DFT results

crystal; symmetry; system; functional; remark; result; experimental value
Cl2 Pb1(110) surface; Fm-3m; 12.2 Å film; r²SCAN; -; electron affinity 3.09 eV; -
Ga1 In1 P1 Sb1(11-20) surface; R3m; 6.4 Å film; LDA; doubtful: it includes the strain energy of another functional's geometry; surface energy 0.73 J/m²; -
Be2 Cd1 Se1 Te3 Zn1(010) surface; Cm; 6.2 Å film; PET-MAD-S 1.6 (machine-learned potential); -; surface energy 0.39 J/m²; -
O8 Sc1 Ta2 Y1; P2; fluorine at the oxygen position (next to 2 Ta and 1 Y), 6.25% F; GGA-PBE; -; "calculated widest gap near the Fermi level 3.894 eV; calculated gap between filled and empty levels 0.000 eV"; -
rutile WO₂(110) surface; -; 3.5 Å film; GGA-PBEsol; -; calculated band gap 0.00 eV; -
SnGe2SiO8; Imm2; neutral Ge vacancy (site 2 of 2), 36-atom cell; r²SCAN; -; net spin moment of the cell 4 μB; -
AlVO4; I-4m2; (100) surface, 5.5 Å film; GGA-PBE; -; ionization potential 7.35 eV; -
Mo2 S3 Se1; P2₁/m; isolated sheet, 2 layers; r2SCAN+rVV10; -; electron affinity 4.07 eV; -
Co1 Ge1 Ni1 Si1(100) surface; P2₁; 4.6 Å film; GGA-PBE; -; "mean distance to the nearest neighbour 2.359 Å; distance between the film's outermost nuclei 3.148 Å; shortest distance between two atoms 2.300 Å"; -
Pb1 Sn1 Te2; P4/mmm; bismuth at the tellurium position (next to 2 Pb and 4 Sn), 1 in 16; r²SCAN; -; calculated gap between filled and empty levels 0.000 eV; -
Mo1 S4 Sn1; Pmmn; isolated sheet, 2 layers; PBE+D3(BJ); -; work function 5.89 eV; -
B3 ZnO; -; -; r²SCAN; doubtful: it includes the strain energy of another functional's geometry; formation energy -1.65 eV per atom; ZnO (wurtzite, P63mc): formation enthalpy = -350 kJ/mol, or -1.81 eV/atom (300 K)
Cu2InGaSe4; I-4; -; GGA-PBE; -; "lattice constant a 5.777 Å; lattice constant c 11.54 Å"; -
rhombohedral Bi(0001) surface; R-3m; 15.5 Å film; GGA-PBE; doubtful: it includes the strain energy of another functional's geometry; surface energy 0.16 J/m²; Bi (phase not stated): mean surface energy = 0.55 J/m² (523 K, approximate value)
beta-RuP₄; -; -; GGA-PBE; -; calculated smallest direct gap 1.337 eV; band gap = 0.64 eV (h, triclinic, powder, 400 to 550 K, thermal gap, twice the resistivity activation energy, resistivity vs temperature)
B2 RuAl; Pm-3m; (110) surface, 8.4 Å film; revPBE; doubtful: it includes the strain energy of another functional's geometry; surface energy 2.05 J/m²; -
Mo1 S2 Te2 Ti1; P3m1; -; r2SCAN+D3(BJ); -; "lattice constant a 3.433 Å; lattice constant c 13.03 Å"; -
Li2ClI; R-3m; neutral I vacancy, 28-atom cell, from the pure elements; MACE-MPA-0 (machine-learned potential); -; formation energy 2.13 eV; -
alpha-Fe(001) surface; -; 14.2 Å film; GGA-PBE; -; net magnetic moment 2.44 μB per atom; -
Ni1 Pt1 Si2; Pmn2₁; neutral platinum vacancy, 32-atom cell; GGA-PBE; -; "mean outward shift of the defect site's first shell of neighbours -0.110 Å; largest shift of a host atom 0.261 Å"; -
H1 La1 S1; P4/nmm; -; GGA-PBE; -; lowest optical phonon at the zone centre (negative if imaginary) 93.23 cm⁻¹; -
Au2 Ni1 Pd2 Pt3; Fmm2; -; EAM (force field); -; "shear modulus (Hill average) 49.74 GPa; Young's modulus (Hill average) 138.6 GPa; highest zone-centre vibration of the computed cell 208.4 cm⁻¹; energy of mixing from Pt2PdAu and Ni2PdAu in the Pmm2 structure -16.32 meV/atom"; -
Ag4 Br1 I3; Pm-3m; -; GFN1-xTB (tight binding); -; bulk modulus 59 GPa; -
Hf1 N2 O1 Ti2(110) surface; I4mm; 8.6 Å film; LDA; -; work function 2.66 eV; -
Ba1 Eu1 O6 Ti2; P4/mmm; -; GGA-PBEsol; -; "density of states within about 0.4 eV of the Fermi level 0.611 states/eV per atom; spin polarisation near the Fermi level 67.90 %; largest spin moment on one atom 6.451 μB"; -
Ge1 Se1 Sn1 Te1(11-20) surface; R3m; 4.2 Å film; HSE06@PBE; -; calculated smallest direct gap 1.611 eV; -
N2 Ta1 W1(11-20) surface; P3m1; 9.1 Å film; GGA-PBEsol; -; surface energy 1.36 J/m²; -
As3 In5 N2; Cm; mercury at the indium position (site 2 of 5), 1 in 15; GGA-PBEsol; -; "lattice constant a 6.836 Å; lattice constant b 3.947 Å; lattice constant c 16.93 Å; mean distance from the doped site to its 4 nearest neighbours 2.541 Å; change in volume per atom -0.004 %"; -
Co4 Rh1(010) surface; Immm; 5.2 Å film; MACE-MPA-0 (machine-learned potential); -; surface energy 2.44 J/m²; -
Pd3 Rb2 Se4(010) surface; Fddd; 5.5 Å film; GGA-PBEsol; -; surface energy 0.72 J/m²; -
Mo1 P4 Ta2 W1; Cm; -; r2SCAN+rVV10; doubtful: it includes the strain energy of another functional's geometry; formation energy -0.78 eV per atom; -
Rh2 Sb1 Se8; P-1; -; PET-OMAD-S (machine-learned potential); -; elastic Debye temperature 255.0 K; -